| crystal | functional | new Nb–Si bond length in the first product [Å] | Mayer bond order between the newly bonded Nb and Si atoms in the first product | first product's Hirshfeld charge on niobium [e] | d(Si–N) of the new bond in the second product [Å] | Si-N Mayer BO (bond formed, product 2) | Hirshfeld charge of the silicon atom in the second product [e] |
|---|---|---|---|---|---|---|---|
| gas-phase silylation Nb((CH3)3CN)(N(CH3)2)3 + Si2H6 → Nb((CH3)3CN)(N(CH3)2)2(SiH3) + SiH3N(CH3)2 | ωB97X-D3(BJ) | 2.62 | 0.87 | 0.67 | 1.72 | 1.11 | 0.34 |